monoclinic zirconia, complex of an yttrium dopant on a zirconium site and a lanthanum dopant on a zirconium site, charge -1, spin 1/2, about C1 symmetry, nucleus: Zr with 7 O at 2.05 to 2.25 Å, 3.07 Å from the atom with the most spin; DD-PBE0 on HSE06 geometries (remark: this charge is never the stable one; the isotropic part is numerically unsure by about 3 MHz; the isotropic part lacks core polarization); isotropic ⁹¹Zr hyperfine coupling a 3.90 MHz